DFT results

* ThBe₂B₂O₇ in Pnma, no. 62: HSE06 hybrid DFT calculated band gap 6.28 eV
* LiSrN in P-6m2: r2SCAN+rVV10 density 4.23 g/cm³, cohesive energy 3.29 eV/atom
* Os2BeAl in Fm-3m: time-dependent r2SCAN main peak of electron energy loss by TDDFT 24.5 eV
* VCsN₂ in Fd3̄m, no. 227: HSE06 hybrid DFT calculated least direct gap 1.28 eV
* defect chalcopyrite Ga₂ZnTe₄, temperature: 300, bands: hse06, carriers: holes, doping: 19: derived from HSE06 and from r2SCAN's bands fitted to HSE06's (with spin-orbit coupling) calculated band gap with spin-orbit coupling 1.59 eV; vs measured: band gap = 1.35 eV (defect chalcopyrite, 298 K)
* AlAg₂Ti₂ in I4/mmm, no. 139: r2SCAN meta-GGA volume 16.7 Å³/atom
* PtBaSb in P6̄m2, no. 187: r2SCAN meta-GGA plasma energy in r2SCAN 4.29 eV, resistivity at 300 K of a square wire 8 nm wide in r2SCAN 41.2 μΩ cm, phonon-limited resistivity at 77 K by Ziman's formula in r2SCAN 9.79 μΩ cm, rise of the phonon-limited resistivity with temperature at 300 K in r2SCAN 0.34 % per K, Drude lifetime of the electrons at 300 K in r2SCAN 6.1 fs, ratio of the highest to the lowest resistivity by direction in r2SCAN 11.88
* rhombohedral TiBaO₃: r2SCAN+rVV10 calculated Kane energy of the transition across the least direct gap 0.26 eV
* Pt3Al5Si in Imm2: GGA-PBEsol density 8.23 g/cm³, states at Fermi level 0.38 per eV per atom
* BiCs₂Se₆ in R3̄, no. 148: r2SCAN+rVV10 energy of formation -0.66 eV/atom
* TiLaSbO₆ in P312, no. 149: DD-r2SCANH with spin-orbit coupling calculated band gap 5.64 eV
* Cd5O4(OH)2 in P-3m1: r2SCAN+D4 density 7.14 g/cm³, energy above competing phases 19 meV/atom
* MgSb₂ in P3̄m1, no. 164: r2SCAN meta-GGA density 5.39 g/cm³, cohesive energy 2.28 eV/atom, states at Fermi level 0.452 per eV per atom
* Ba₃PCl₃ in Pm3̄m, no. 221: r2SCAN meta-GGA calculated Kane energy of the transition across the least direct gap 1.01 eV
* Li4Zn3Ge in P-4m2: r2SCAN meta-GGA energy of formation -0.30 eV/atom
* ZnCa₂PN in P4/mmm, no. 123: r2SCAN meta-GGA net moment 0.00 μB/atom